First-principles data

r²SCAN predicts that an O atom (bonded to 4 In; 3.56 Å from the defect) at an O vacancy (charge +2; the missing O was bonded to 4 In; nearest metals In at 2.3 Å, In at 2.3 Å, In at 2.5 Å, In at 2.7 Å and Ga at 3.8 Å) in amorphous oxide of In and Ga in the atomic ratio 2:1 (remark: such values missed their lab check; a learned potential made the glass) has a C_Q (e²qQ/h) of ¹⁷O of 2.85 MHz and an electric field gradient asymmetry parameter of 0.39. HSE06 on r2SCAN geometries gives an O atom (bonded to 4 Zn; 3.84 Å from the defect) at interstitial H (charge -1; as a hydroxyl; nearest metals Zn at 2.5 Å, Zn at 2.5 Å, Zn at 2.6 Å, Zn at 2.7 Å and In at 2.9 Å) in amorphous oxide of In and Zn in the atomic ratio 1:5 (remark: such values missed their lab check; a learned potential made the glass; it may ionize in a larger cell; metals trap two of the electrons, and in HSE06 such forms are almost never as stable as charge +1; includes a lasting rearrangement of the glass) a C_Q (e²qQ/h) of ¹⁷O of 3.06 MHz. HSE06 on r2SCAN geometries predicts that an O atom (bonded to 1 In and 3 Zn; 3.19 Å from the defect) at interstitial H (charge +1; as a hydroxyl; nearest metals Zn at 2.2 Å, Zn at 2.4 Å, Zn at 2.4 Å, Zn at 2.5 Å and Zn at 3.2 Å) in amorphous indium gallium zinc oxide with an atomic ratio of In:Ga:Zn = 2:1:3 (remark: such values missed their lab check; a learned potential made the glass; includes a lasting rearrangement of the glass) has a C_Q (e²qQ/h) of ¹⁷O of -2.04 MHz. LAK on r2SCAN geometries predicts that an O atom (bonded to 2 In, 1 Ga and 1 Zn; 3.08 Å from the defect) at an O vacancy (charge 0; the missing O was bonded to 1 In and 2 Ga; nearest metals In at 1.6 Å, Ga at 1.8 Å, Ga at 2.1 Å, In at 2.9 Å and In at 3.6 Å) in amorphous indium gallium zinc oxide with an atomic ratio of In:Ga:Zn = 2:3:1 (remark: such values missed their lab check; a learned potential made the glass; the sign means little, as η is near 1) has a C_Q (e²qQ/h) of ¹⁷O of 2.09 MHz. HSE06 on r2SCAN geometries predicts that an O atom (bonded to 1 Ga and 3 Zn; 3.19 Å from the defect) at interstitial H (charge -1; as H on metal; nearest metals Zn at 1.6 Å, Zn at 1.7 Å, Zn at 2.9 Å, Zn at 3.1 Å and Ga at 3.2 Å) in amorphous Ga-Zn oxide (Ga:Zn = 1:2) (remark: such values missed their lab check; a learned potential made the glass; usually not the lowest form at this charge; the sign means little, as η is near 1) has a C_Q (e²qQ/h) of ¹⁷O of -2.52 MHz. LAK on r2SCAN geometries predicts that an O atom (bonded to 1 Ga and 3 Zn; 3.00 Å from the defect) at an O vacancy with one H 3.1 Å away (charge -1; as H on metal; the missing O was bonded to 1 In, 1 Ga and 2 Zn; the metals nearest to the vacant site are In at 1.7 Å, In at 2.1 Å, Zn at 2.2 Å, Ga at 2.7 Å and Zn at 3.2 Å) in amorphous In-Ga-Zn oxide (In:Ga:Zn = 1:1:2) (remark: such values missed their lab check; a learned potential made the glass; metals trap two of the electrons, and in HSE06 such forms are almost never as stable as charge +1; includes a lasting rearrangement of the glass) has a C_Q (e²qQ/h) of ¹⁷O of 1.86 MHz. r²SCAN predicts that an O atom (bonded to 2 In and 1 Ga at 1.85 to 2.33 Å) in amorphous oxide of In and Ga in the atomic ratio 3:1 (non-defective cell, melt-quench realization 7) (remark: such values missed their lab check; a learned potential made the glass) has a C_Q (e²qQ/h) of ¹⁷O of 5.36 MHz and an electric field gradient asymmetry parameter of 0.34. LAK on r2SCAN geometries predicts that an O atom (bonded to 3 Ga; 2.55 Å from the defect) at an O vacancy holding one H (charge -1; as H on metal; the missing O was bonded to 3 Ga; nearest metals Ga at 1.6 Å, Ga at 1.9 Å, Ga at 2.1 Å, Ga at 3.2 Å and Ga at 3.4 Å) in Ga2O3 in the amorphous phase (remark: such values missed their lab check; a learned potential made the glass; metals trap two of the electrons) has a C_Q (e²qQ/h) of ¹⁷O of 5.74 MHz. HSE06 on r2SCAN geometries predicts that an O atom (bonded to 3 Ga and 1 Zn; 2.91 Å from the defect) at an O vacancy (charge 0; the missing O was bonded to 1 Ga and 3 Zn; nearest metals Zn at 1.6 Å, Zn at 1.6 Å, Zn at 1.9 Å, Ga at 2.2 Å and Ga at 3.2 Å) in amorphous oxide of Ga and Zn in the atomic ratio 1:1 (remark: such values missed their lab check; a learned potential made the glass) has a C_Q (e²qQ/h) of ¹⁷O of 3.07 MHz. HSE06 on r2SCAN geometries gives an O atom (bonded to 2 In and 2 Zn; 3.15 Å from the defect) at interstitial H (charge -1; as H on metal; nearest metals In at 1.8 Å, In at 2.0 Å, Ga at 3.2 Å, Zn at 3.3 Å and Ga at 3.5 Å) in amorphous indium gallium zinc oxide with an atomic ratio of In:Ga:Zn = 3:1:1 (remark: such values missed their lab check; a learned potential made the glass; usually not the lowest form at this charge) a C_Q (e²qQ/h) of ¹⁷O of 2.90 MHz. HSE06 on r2SCAN geometries gives an O atom (bonded to 2 In and 2 Zn; 2.98 Å from the defect) at an O vacancy with one H 3.6 Å away (charge -1; as H on metal; the missing O was bonded to 2 In and 2 Zn; the metals nearest to the vacant site are In at 1.8 Å, In at 2.1 Å, Zn at 2.3 Å, Zn at 2.4 Å and In at 3.5 Å) in amorphous indium gallium zinc oxide with an atomic ratio of In:Ga:Zn = 1:1:4 (remark: such values missed their lab check; a learned potential made the glass; it may ionize in a larger cell; metals trap two of the electrons, and in HSE06 such forms are almost never as stable as charge +1) a C_Q (e²qQ/h) of ¹⁷O of -1.83 MHz. r²SCAN gives an O atom (bonded to 1 Ga and 3 Zn; 3.51 Å from the defect) at an O vacancy holding two H (charge 0; as two H on metals; the missing O was bonded to 1 Ga and 3 Zn; nearest metals Ga at 1.6 Å, Zn at 2.1 Å, Zn at 2.2 Å, Zn at 3.0 Å and Zn at 3.5 Å) in amorphous Ga-Zn oxide (Ga:Zn = 1:5) (remark: such values missed their lab check; a learned potential made the glass; includes a lasting rearrangement of the glass) a C_Q (e²qQ/h) of ¹⁷O of 2.19 MHz and an electric field gradient asymmetry parameter of 0.35. r²SCAN predicts that an O atom (bonded to 2 In and 2 Zn; 3.00 Å from the defect) at interstitial H (charge -1; as H on metal; nearest metals Zn at 1.8 Å, In at 2.0 Å, Zn at 2.8 Å, Zn at 3.0 Å and In at 3.0 Å) in amorphous oxide of In and Zn in the atomic ratio 1:2 (remark: such values missed their lab check; a learned potential made the glass; usually not the lowest form at this charge) has a C_Q (e²qQ/h) of ¹⁷O of 2.65 MHz and an electric field gradient asymmetry parameter of 0.87. HSE06 on r2SCAN geometries predicts that an O atom (bonded to 2 In and 2 Zn; 3.54 Å from the defect) (the lower in coupling of 2 such) at an O vacancy holding two H (charge +2; as one H on metal and a hydroxyl; the missing O was bonded to 4 In; nearest metals In at 2.1 Å, In at 2.3 Å, In at 2.3 Å, In at 2.7 Å and Zn at 3.7 Å) in amorphous oxide of In and Zn in the atomic ratio 2:1 (remark: such values missed their lab check; a learned potential made the glass) has a C_Q (e²qQ/h) of ¹⁷O of -2.19 MHz. LAK on r2SCAN geometries gives an O atom (bonded to 1 In and 3 Zn; to 1 In and 2 Zn without the defect; 2.52 Å from the defect) at an O vacancy (charge +2; the missing O was bonded to 1 In and 3 Zn; nearest metals Zn at 2.2 Å, Zn at 2.2 Å, Zn at 2.3 Å, In at 2.4 Å and Zn at 3.0 Å) in amorphous indium gallium zinc oxide with an atomic ratio of In:Ga:Zn = 1:3:6 (remark: such values missed their lab check; a learned potential made the glass; includes a lasting rearrangement of the glass) a C_Q (e²qQ/h) of ¹⁷O of 4.54 MHz. HSE06 on r2SCAN geometries gives an O atom (bonded to 1 In and 3 Zn; 3.43 Å from the defect) at an O vacancy (charge +2; the missing O was bonded to 4 Zn; nearest metals Zn at 2.0 Å, Zn at 2.1 Å, Zn at 2.1 Å, Zn at 2.3 Å and Ga at 3.3 Å) in amorphous In-Ga-Zn oxide (In:Ga:Zn = 5:1:6) (remark: such values missed their lab check; a learned potential made the glass; the sign means little, as η is near 1) a C_Q (e²qQ/h) of ¹⁷O of 1.56 MHz.